Calculated properties

According to r2SCAN+rVV10//rev-vdW-DF2, the reaction HI* → H* + I* on Ru(0001) precovered with 1.3 PhEt per nm² (1.59 nm² cell, PhEt: ethylbenzene) (remark: the same calculation in rev-vdW-DF2 missed its lab check on clean surfaces' barriers) has a transition-state energy relative to the adsorbed reactant of 0.20 eV and an ETS − E(separately adsorbed products) of 2.64 eV. According to HSE, Cu on Ga's site next to interstitial H in zinc-blende GaAs (F-43m) (net spin 1 μB at charge 0 and 0 μB at charge -1) (remark: such energies were too low in their lab check) has a vertical luminescence energy for conduction-band electron capture, initial defect charge 0 of 1.07 eV and an E_opt (vertical), hole photoionization to the valence band from charge 0 of 0.28 eV. According to HSE, C_O-Mg_Hf in monoclinic HfO2 (charge -1, spin 1/2, on the O site with 3 Hf at a mean 2.08 Å, about C1 symmetry, nucleus: Hf with 6 O at 1.98 to 2.32 Å and 1 C at 2.47 Å, 2.47 Å from the atom with the most spin) (remark: this charge is never the stable one) has a Voronoi atomic spin population ρ of 0.056 electrons, a Ns↑ − Ns↓ in the atom's PAW sphere of 0.002 electrons, an atomic p spin population ρp (PAW sphere) of 0.002 electrons and a Nd↑ − Nd↓ in the atom's PAW sphere of 0.046 electrons. At the r2SCAN+rVV10//rev-vdW-DF2 level, the W(110) surface reaction step Al(CH3)3F(s) + WOF3(s) → Al(CH3)2F(s) + WO(CH3)F3(s), with (s) denoting an adsorbed surface species (remark: the same calculation in rev-vdW-DF2 missed its lab check; a pose with a barely broken bond is lower; a lower path, on which other bonds change too, may exist; further bonds break past the saddle) shows an ETS − EIS, with the reactants adsorbed separately as the initial state of 1.60 eV.